First-principles data

| Formula | System | Theory | Remark | Fermi level above the 4H-SiC VBM at which charge states 0 and -1 have equal formation energy [eV] |
|---|---|---|---|---|
| B on C's site near the interface of SiO2 on the polar faces of 4H-SiC | 1.3 Å into the 4H-SiC from interface 1, the Si face, (0001), of 4H-SiC against SiO2 | TASK | one site in one model; the same calculation in HSE06 missed its lab check | 0.45 |